Computed values

Within HSE06 defect energies in mass-action equilibrium, CuScO₂ doped with magnesium (10^20 atoms/cm³) and silver (10^17.4 atoms/cm³) and grown in 10^−0.5 bar of hydrogen at 1100 °C, copper share 1 and anion share 0.45 (remark: hydrogen from H2 or its compound with the anion, whichever gives it the lower chemical potential) is found to have a supersaturation of -0.0336 eV.
Within DFT (PBE), Au₃Cd(112) (space group I4/mmm, No. 139) is found to have a surface energy of 0.74 J/m².
Within our DFT code (LDA, charged gate), H|Ge2Si1|H at −0.98% strain with 6×10¹² electrons per cm² is found to have a Stark shift of the gap of 26 meV, a gate voltage of 1.33 V and a capacitance-equivalent thickness of 1.80 nm.
Within r2SCAN meta-GGA, La₂ThGe₂ (space group P4/mbm, No. 127) is found to have a computed band gap of 0.00 eV.
Within r2SCAN meta-GGA, NaHf4Tc3Au2 (space group P4/mmm) is found to have a formation energy of -0.52 eV per atom.
BaCdOS (space group P6₃mc, No. 186) was studied in r2SCAN meta-GGA, where its computed least direct gap equals 2.41 eV.
Within HSE06, with the vacuum from r2SCAN+rVV10, AgCuAl₂Te₄(001) (space group P4̄m2, No. 115) is found to have an ionisation energy by HSE06 of 4.77 eV and an electron affinity by HSE06 at the most stable face of 3.05 eV.
PtSnSb (space group P2₁3, No. 198) was studied in DFT (PBEsol), where its formation energy equals -0.41 eV per atom.
Within DFT (PBE), Th₃Ir(211) (space group Pm3̄m, No. 221) is found to have a surface energy of 0.16 J/m².
Within r2SCAN+rVV10, Cd₂Br₃(0001) (space group P3̄m1, No. 164) is found to have an ionization potential of 6.36 eV.
1.05 µm of Al3GaAs3P, doped to 1e15 cm⁻³ was studied in VASP (mBJ) (remark: an upper limit), where its log10 of the tunnelling current at breakdown equals -20 A/cm².
TlBi2Cl7 (space group P-1) was studied in r2SCAN+rVV10, where its net magnetic moment equals 0.00 μB per atom.
10^18 cm⁻³ K-doped Cu₂O from growth at 750 °C and anion share 0.8 was studied in VASP (PBEsol with hybrid band edges), where its acceptor level equals 0.145 eV and its log10 of the compensating charge per cm³ equals 18.74.
10^16.89 cm⁻³ Na-doped ZnSe from growth at 1000 °C and anion share 0.31 was studied in VASP (PBEsol with hybrid band edges), where its log10 of the compensating charge per cm³ equals 16.57, its log10 of the solubility per cm³ equals 18.36 and its supersaturation equals -0.353 eV.
Within PBE phonon scattering with HSE06-matched bands in an energy-diffusion equation, 0.65 µm of Ga4As3P, doped to 1e15 cm⁻³ is found to have an electrons' drift velocity at breakdown of 0.559 10⁷ cm/s.
Within our DFT code (r2SCAN), beryllium-doped BP with a dopant concentration of 10^18.54 cm⁻³, annealed at 700 °C after growth at 1100 °C, an anion share of 1 and a hydrogen partial pressure of 10^−1 bar is found to have a log10 of the holes per cm³ of 18.31, an acceptor level of 0.0727 eV, a log10 of the solubility per cm³ of 18.22 and a supersaturation of 0.108 eV.
Hf₂SiAs₃ (space group P4̄m2, No. 115) was studied in DFT (PBEsol), where its density equals 9.57 g/cm³ and its states at Fermi level equals 0.29 per eV per atom.
Within r2SCAN+rVV10, RaPtCu (space group P6₃/mmc, No. 194) is found to have a net magnetic moment of 0.00 μB per atom.
CdGa₂S₄(001) (space group P4̄m2, No. 115) was studied in r2SCAN+rVV10, where its semilocal ionisation energy equals 6.52 eV and its semilocal electron affinity equals 5.41 eV.
Within r2SCAN+rVV10, PbZrSi₂O₈ (space group P2/c, No. 13) is found to have a density of 5.22 g/cm³ and a cohesive energy of 5.86 eV/atom.
Within r2SCAN+rVV10, ThIr₂H₂(101̄0) (space group P6/mmm, No. 191) is found to have a work function of 4.28 eV.
CsCeTe₄ (space group P4/nbm, No. 125) was studied in r2SCAN+rVV10, where its net magnetic moment equals 0.00 μB per atom.
A neutral O monovacancy in ordered Ba₀.₅Sr₀.₅FeO₃ (space group P4/mmm, No. 123) was studied in r2SCAN meta-GGA, where its change of the net moment by a vacancy equals 1.62 μB.
silicon containing 10^19.82 gallium atoms per cm³ and grown at 1200 °C was studied in our DFT code (r2SCAN), where its log10 of the holes per cm³ equals 19.82, its log10 of the solubility per cm³ equals 20.51 and its supersaturation equals -0.350 eV.